Simulation summary

Calculations on Nb1 Rh2 Zn1 in Fm-3m with PBE yield a formation energy of -0.48 eV per atom.
Calculations on F6 Pb2 Zn1 in I4/mmm with PBE0 yield a formation energy of -2.41 eV per atom.